{"formula": "Hf3ZrS7Te", "sg": "P3m1, trigonal", "case": "substitutional P impurity at the S site (site 4 of 7), 1 in 28", "xc": "rVV10", "substitutional energy [eV]": 2.61}
{"formula": "Mg2YPd5", "sg": "I4/mmm, tetragonal", "case": "substitutional Sn impurity at the Mg site, 1 in 8", "xc": "SevenNet-0 (machine-learned potential)", "substitutional energy [eV]": 0.25}
{"formula": "CdHg2SeTe2", "sg": "I-4m2, tetragonal", "case": "substitutional Al impurity at the Cd site, 1 in 5", "xc": "r2SCAN+D3(BJ)-ATM", "remark": "doubtful", "substitutional energy [eV]": 0.23}
{"formula": "TaPd", "sg": "P4/nmm", "case": "Al substituting for Pd, 1 in 16", "xc": "PBEsol", "substitutional energy [eV]": 0.52}